Computed values

m-HfO2 (-111) slab in vacuum (P21/c, 6 cation layers), bare, doped with 1 Ta for Hf and 1 N for O per 44 Å² cell, dopants in the outermost cation layer
functional: PBEsol on r²SCAN+rVV10 geometries
remark: not checked against measurements
solution energy (taking up monoclinic TaON and giving off monoclinic HfO2): 0.078 eV per Ta
vacuum-level step change ΔΔE_vac (doped minus undoped, dopant side minus opposite side): -0.25 eV